Simulation summary

| crystal | system | theory | remark | result |
|---|---|---|---|---|
| organosilicate glass (SiCOH) with one methyl group to three Si (modelled as Si30C10O55H30) | reaction Si-O + H2S → Si-SH + H-O of one molecule with one Si-O bond, at one 1.62 Å bond picked as typical, with the attacked Si bonded to 4 O, and the leaving O to 2 Si at an angle of 137° to the bond | PBE0-D3(BJ) on r2SCAN+rVV10 geometries | barely checked against measurements; the glass is a bond-switching model; probably about 0.2 eV too low, to judge by coupled cluster on molecules; the attacked bond doesn't fully break | transition state energy E_TS (referenced to the free gas and pristine glass) 1.86 eV; E_a (from the molecule's lowest state next to the bond) 1.94 eV |
| OH-containing amorphous SiO2 (OH/Si molar ratio 1/6, cell composition Si36O75H6) | reaction Si-OH + HBr → Si-Br + H2O of one molecule with one Si-OH bond, single reaction site chosen for low E_product, 1.62 Å bond, first shell of attacked Si: 4 O, of leaving O: 1 H and 1 Si, θ(Si–O–H) = 118° | r2SCAN on r2SCAN+rVV10 geometries | barely checked against measurements; the glass is a bond-switching model; probably about 0.2 eV too low, to judge by coupled cluster on molecules | transition state energy E_TS (referenced to the free gas and pristine glass) 1.06 eV; E_a (from the molecule's lowest state next to the bond) 1.33 eV |
| porous organosilicate glass (SiCOH) with two methyl groups to three Si (modelled as Si27C18O45H54) | reaction Si-O + CH3OH → Si-OCH3 + H-O of one molecule with one Si-O bond, at one 1.64 Å bond picked for a low transition state, with the attacked Si bonded to 3 O and 1 C, and the leaving O to 2 Si at an angle of 128° to the bond | PBE0-D3(BJ) on r2SCAN+rVV10 geometries | barely checked against measurements; the glass is a bond-switching model; probably about 0.2 eV too low, to judge by coupled cluster on molecules | transition state energy E_TS (referenced to the free gas and pristine glass) 0.94 eV; E_a (from the molecule's lowest state next to the bond) 1.38 eV |
| hydroxylated anatase TiO2(001), with 4.7 terminal OH per nm² | reaction O-H* + TiCp(NMe2)3 → O-Ti(NMe2)3* + CpH (first ligand exchange), 1.28 nm² cell | HSE06-D3(BJ)//r2SCAN+rVV10 | r2SCAN+rVV10 missed its lab check on barriers; a barrierless path may exist; a lower path may exist | E_TS relative to separated reactants 0.24 eV |
| SrTiO3 glass | reaction Ti-O + H2 → Ti-H + H-O of one molecule with one Ti-O bond, single site picked for low TS energy, d(Ti–O) = 1.79 Å, attacked Ti coordination 5 O, leaving O coordination 1 Ti + 3 Sr, angles to the bond at that O = 108°, 119°, 131° | PBE0-D3(BJ) on r2SCAN+rVV10 geometries | barely checked against measurements; a learned potential made the glass; other bonds change too; probably about 0.2 eV too low, to judge by coupled cluster on molecules; the search is unsure in glasses with a metal; reducing the cations instead may be far more favourable; the attacked bond doesn't fully break | transition state energy E_TS (referenced to the free gas and pristine glass) 0.74 eV |
| ZnSnO3 glass | reaction Zn-O + H2 → Zn-H + H-O of one molecule with one Zn-O bond, for cleavage of one typical Zn–O bond of length 2.06 Å, Zn center bound to 5 O, departing O bound to 2 Sn and 2 Zn, angles at O of 104°, 109° and 110° to the bond | PBE0-D3(BJ) on r2SCAN+rVV10 geometries | barely checked against measurements; a learned potential made the glass; probably about 0.2 eV too low, to judge by coupled cluster on molecules; the search is unsure in glasses with a metal; reducing the cations instead may be far more favourable; the attacked bond doesn't fully break; a higher saddle may lie on the way | transition state energy E_TS (referenced to the free gas and pristine glass) 1.64 eV; E_a (from the molecule's lowest state next to the bond) 0.90 eV |
| amorphous GeS2 | reaction S-S + HCl → S-Cl + H-S of one molecule with one S-S bond, at one 2.06 Å bond picked as typical, with the attacked S bonded to 1 S and 1 Ge, and the leaving S to 1 S and 1 Ge at an angle of 94° to the bond | r2SCAN on r2SCAN+rVV10 geometries | barely checked against measurements; a learned potential made the glass; probably about 0.2 eV too low, to judge by coupled cluster on molecules | transition state energy E_TS (referenced to the free gas and pristine glass) 1.81 eV; E_a (from the molecule's lowest state next to the bond) 1.95 eV |
| amorphous SiC:H dielectric whose H atomic fraction is 42% (represented by Si40C44H60) | reaction Si-C + HCl → Si-Cl + H-C of one molecule with one Si-C bond, for cleavage of one typical Si–C bond of length 1.92 Å, Si center bound to 4 C, departing C bound to 2 H and 2 Si, angles at C of 103°, 109° and 120° to the bond | r2SCAN+rVV10 | barely checked against measurements; the glass is a bond-switching model; probably about 0.2 eV too low, to judge by coupled cluster on molecules | transition state energy E_TS (referenced to the free gas and pristine glass) 2.81 eV; E_a (from the molecule's lowest state next to the bond) 0.43 eV |